Computed values

r²SCAN+rVV10 gives a single Ni adatom at an A step (with a square microfacet) of Pt(111) (remark: this method missed its lab check on barriers; the slab's magnetism may be an artefact) an energy barrier for adatom hops across the upper terrace of 0.256 eV, a step-edge diffusion barrier (hopping along the step's foot) of 0.675 eV, an E_a for step descent by hopping (initial state at the upper step edge) of 0.505 eV, an Ehrlich-Schwoebel (ES) barrier, hopping mechanism, as descent saddle minus terrace saddle of 0.247 eV, an E_ex for descent of the step (from the upper edge) of 0.471 eV and an ESB for descent by exchange (descent transition state relative to terrace transition state) of 0.212 eV.
DFT (PBEsol) gives an isolated magnesium adatom at a B step on Mg(0001) (remark: the same calculation in r2SCAN+rVV10 missed its lab check on barriers) an energy barrier for adatom hops across the upper terrace of 0.011 eV, a step-edge diffusion barrier (hopping along the step's foot) of 0.145 eV, an E_a for step descent by hopping (initial state at the upper step edge) of 0.131 eV, an Ehrlich-Schwoebel (ES) barrier, hopping mechanism, as descent saddle minus terrace saddle of 0.120 eV, an E_ex for descent of the step (from the upper edge) of 0.006 eV and an ESB for descent by exchange (descent transition state relative to terrace transition state) of -0.005 eV.
r²SCAN+rVV10 gives a single Bi adatom at a B step (with a triangular microfacet) of Rh(111) (remark: this method missed its lab check on barriers; the slab's magnetism may be an artefact) an energy barrier for adatom hops across the upper terrace of 0.200 eV, a step-edge diffusion barrier (hopping along the step's foot) of 0.561 eV, an E_a for step descent by hopping (initial state at the upper step edge) of 0.677 eV, an Ehrlich-Schwoebel (ES) barrier, hopping mechanism, as descent saddle minus terrace saddle of 0.611 eV, an E_ex for descent of the step (from the upper edge) of 0.550 eV and an ESB for descent by exchange (descent transition state relative to terrace transition state) of 0.483 eV.
RPBE predicts that an isolated Sb adatom at a close-packed step edge of Ta(110) (remark: the same calculation in r2SCAN+rVV10 missed its lab check on barriers) has an energy barrier for adatom hops across the upper terrace of 0.369 eV, a step-edge diffusion barrier (hopping along the step's foot) of 0.568 eV, an E_a for step descent by hopping (initial state at the upper step edge) of 0.857 eV, an Ehrlich-Schwoebel (ES) barrier, hopping mechanism, as descent saddle minus terrace saddle of 0.518 eV, an E_ex for descent of the step (from the upper edge) of 0.882 eV and an ESB for descent by exchange (descent transition state relative to terrace transition state) of 0.544 eV.
r²SCAN+rVV10 gives one Mn adatom at the A step of Ir(111), the step with a square microfacet (remark: this method missed its lab check on barriers) an energy barrier for adatom hops across the upper terrace of 0.170 eV, a step-edge diffusion barrier (hopping along the step's foot) of 0.576 eV, an E_a for step descent by hopping (initial state at the upper step edge) of 0.265 eV and an Ehrlich-Schwoebel (ES) barrier, hopping mechanism, as descent saddle minus terrace saddle of 0.202 eV.
DFT (PBEsol) gives a single Bi adatom at a B step (with a triangular microfacet) of Au(111) (remark: the same calculation in r2SCAN+rVV10 missed its lab check on barriers) an energy barrier for adatom hops across the upper terrace of 0.111 eV, a step-edge diffusion barrier (hopping along the step's foot) of 0.461 eV, an E_a for step descent by hopping (initial state at the upper step edge) of 0.673 eV, an Ehrlich-Schwoebel (ES) barrier, hopping mechanism, as descent saddle minus terrace saddle of 0.398 eV, an E_ex for descent of the step (from the upper edge) of 0.199 eV and an ESB for descent by exchange (descent transition state relative to terrace transition state) of -0.076 eV.
RPBE predicts that one Bi adatom at the A step of Ni(111), the step with a square microfacet (remark: the same calculation in r2SCAN+rVV10 missed its lab check on barriers) has an energy barrier for adatom hops across the upper terrace of 0.074 eV, a step-edge diffusion barrier (hopping along the step's foot) of 0.271 eV, an E_a for step descent by hopping (initial state at the upper step edge) of 0.496 eV, an Ehrlich-Schwoebel (ES) barrier, hopping mechanism, as descent saddle minus terrace saddle of 0.460 eV, an E_ex for descent of the step (from the upper edge) of 0.440 eV and an ESB for descent by exchange (descent transition state relative to terrace transition state) of 0.405 eV.
DFT (PBEsol) gives an isolated W adatom at the B-type step (triangular microfacet) on Al(111) (remark: the same calculation in r2SCAN+rVV10 missed its lab check on barriers; the adatom is metastable, as it's lower once it enters or rearranges the surface; it may sink or react before it hops) an energy barrier for adatom hops across the upper terrace of 0.277 eV, an E_a for step descent by hopping (initial state at the upper step edge) of 0.905 eV, an Ehrlich-Schwoebel (ES) barrier, hopping mechanism, as descent saddle minus terrace saddle of 0.618 eV, an E_ex for descent of the step (from the upper edge) of 0.033 eV and an ESB for descent by exchange (descent transition state relative to terrace transition state) of -0.253 eV.
DFT (PBEsol) predicts that a single Rh adatom at a B step (with a triangular microfacet) of Hf(0001) (remark: the same calculation in r2SCAN+rVV10 missed its lab check on barriers) has an energy barrier for adatom hops across the upper terrace of 0.323 eV, a step-edge diffusion barrier (hopping along the step's foot) of 0.096 eV, an E_a for step descent by hopping (initial state at the upper step edge) of 1.740 eV, an Ehrlich-Schwoebel (ES) barrier, hopping mechanism, as descent saddle minus terrace saddle of 1.328 eV, an E_ex for descent of the step (from the upper edge) of 0.559 eV and an ESB for descent by exchange (descent transition state relative to terrace transition state) of 0.147 eV.
DFT (PBEsol) gives an isolated Ta adatom at the B-type step (triangular microfacet) on Re(0001) (remark: the same calculation in r2SCAN+rVV10 missed its lab check on barriers) an energy barrier for adatom hops across the upper terrace of 0.270 eV, a step-edge diffusion barrier (hopping along the step's foot) of 0.338 eV, an E_a for step descent by hopping (initial state at the upper step edge) of 1.621 eV, an Ehrlich-Schwoebel (ES) barrier, hopping mechanism, as descent saddle minus terrace saddle of 1.395 eV, an E_ex for descent of the step (from the upper edge) of 0.932 eV and an ESB for descent by exchange (descent transition state relative to terrace transition state) of 0.706 eV.
RPBE gives an isolated W adatom at the B-type step (triangular microfacet) on Zr(0001) (remark: the same calculation in r2SCAN+rVV10 missed its lab check on barriers; the adatom is metastable, as it's lower once it enters or rearranges the surface; it may sink or react before it hops; the program warned about an electronic state; the slab's magnetism may be an artefact) an energy barrier for adatom hops across the upper terrace of 0.221 eV, a step-edge diffusion barrier (hopping along the step's foot) of 0.194 eV, an E_a for step descent by hopping (initial state at the upper step edge) of 2.151 eV, an Ehrlich-Schwoebel (ES) barrier, hopping mechanism, as descent saddle minus terrace saddle of 0.561 eV, an E_ex for descent of the step (from the upper edge) of 0.098 eV and an ESB for descent by exchange (descent transition state relative to terrace transition state) of -1.492 eV.
r²SCAN+rVV10 predicts that an isolated Ti adatom at the B-type step (triangular microfacet) on Os(0001) (remark: this method missed its lab check on barriers) has an energy barrier for adatom hops across the upper terrace of 0.438 eV, a step-edge diffusion barrier (hopping along the step's foot) of 0.377 eV, an E_a for step descent by hopping (initial state at the upper step edge) of 0.899 eV, an Ehrlich-Schwoebel (ES) barrier, hopping mechanism, as descent saddle minus terrace saddle of 0.696 eV, an E_ex for descent of the step (from the upper edge) of 1.357 eV and an ESB for descent by exchange (descent transition state relative to terrace transition state) of 1.154 eV.
DFT (PBEsol) gives an isolated Ti adatom at the B-type step (triangular microfacet) on Cu(111) (remark: the same calculation in r2SCAN+rVV10 missed its lab check on barriers) an energy barrier for adatom hops across the upper terrace of 0.025 eV, a step-edge diffusion barrier (hopping along the step's foot) of 0.219 eV, an E_a for step descent by hopping (initial state at the upper step edge) of 0.893 eV, an Ehrlich-Schwoebel (ES) barrier, hopping mechanism, as descent saddle minus terrace saddle of 0.868 eV, an E_ex for descent of the step (from the upper edge) of 0.081 eV and an ESB for descent by exchange (descent transition state relative to terrace transition state) of 0.056 eV.
r²SCAN+rVV10 gives an isolated Pt adatom at a close-packed step edge of Nb(110) (remark: this method missed its lab check on barriers; the program warned about an electronic state; the slab's magnetism may be an artefact) an energy barrier for adatom hops across the upper terrace of 0.558 eV, an E_a for step descent by hopping (initial state at the upper step edge) of 1.088 eV, an Ehrlich-Schwoebel (ES) barrier, hopping mechanism, as descent saddle minus terrace saddle of 0.705 eV, an E_ex for descent of the step (from the upper edge) of 0.557 eV and an ESB for descent by exchange (descent transition state relative to terrace transition state) of 0.174 eV.
RPBE gives an isolated W adatom at the B-type step (triangular microfacet) on Ag(111) (remark: the same calculation in r2SCAN+rVV10 missed its lab check on barriers; the adatom is metastable, as it's lower once it enters or rearranges the surface; it may sink or react before it hops) an energy barrier for adatom hops across the upper terrace of 0.017 eV, a step-edge diffusion barrier (hopping along the step's foot) of 0.205 eV, an E_a for step descent by hopping (initial state at the upper step edge) of 0.441 eV, an Ehrlich-Schwoebel (ES) barrier, hopping mechanism, as descent saddle minus terrace saddle of 0.382 eV, an E_ex for descent of the step (from the upper edge) of 0.002 eV and an ESB for descent by exchange (descent transition state relative to terrace transition state) of -0.057 eV.
RPBE gives an isolated Ti adatom at the B-type step (triangular microfacet) on Co(0001) (remark: the same calculation in r2SCAN+rVV10 missed its lab check on barriers; the search for paths was incomplete) an energy barrier for adatom hops across the upper terrace of 0.161 eV, a step-edge diffusion barrier (hopping along the step's foot) of 0.101 eV, an E_ex for descent of the step (from the upper edge) of 0.373 eV and an ESB for descent by exchange (descent transition state relative to terrace transition state) of 0.369 eV.